Computed values

the transition state for diffusion of P into the Si-terminated IrSi(011) surface, axes b < a < c, 1.3 P atoms/nm², between its most stable site up to 2.15 Å deep and that 2.15 to 4.3 Å deep by rev-vdW-DF2 (remark: a whole plane shifted sideways, so it may depend on the slab's size; the saddle leads to a state with a displaced host atom) -> maximum host-atom displacement Δr_max 1.81 angstrom, lattice distortion energy of the host 4.46 eV
SiO2 on (001) silicon (model 2), O atom (bonded to 2 Si at 1.60 to 1.63 Å with an angle of 137°; 2.6 Å from the defect's centre; 1.5 Å into the amorphous SiO2 from the interface) at interstitial H (charge +1; 0.3 Å into the Si from the interface) in a stack by r2SCAN ΔSCF on HSE06 geometries (remark: atoms' shifts narrowly missed their lab check; one small model of the interface) -> ΔEB(O 1s) referenced to the average line position inside the a-SiO2 layer without the defect 0.14 eV